Calculated properties

According to r²SCAN+rVV10, the removal of one surface atom as Al(g) on initially bare Al(111), after adsorbing 21.8 O per nm² (0.83 nm² cell) (remark: not checked against measurements; a rebuilt layer, which a real surface needn't reach; an upper bound) has a removal energy (at the easiest site found, with any ligands taken from the surface) of 6.23 eV.